Computed values

Formula & System & Method & Remark & ¹⁷O isotropic hfcc [MHz] & Smallest-magnitude principal value of the ¹⁷O hyperfine tensor [MHz] & Intermediate-magnitude principal value of the ¹⁷O hyperfine tensor [MHz] & Principal ¹⁷O hyperfine coupling constant of largest magnitude [MHz] \\
\hline
reduced-density amorphous InGaZnO4 (ρ = 5.53 g cm⁻³) & O atom (neighbours Ga at 1.82 Å (which has 4 O), Zn at 1.87 Å (4 O), Zn at 1.98 Å (4 O); 2.62 Å from the defect) at interstitial H (charge 0; as H on metal; nearest metals Zn at 1.8 Å, Zn at 1.8 Å, Zn at 3.4 Å, Zn at 3.4 Å and Ga at 3.5 Å) & LAK on r2SCAN geometries & a learned potential made the glass; this form is never the stable one in HSE06 & -27.6 & -14.2 & -14.3 & -54.2 \\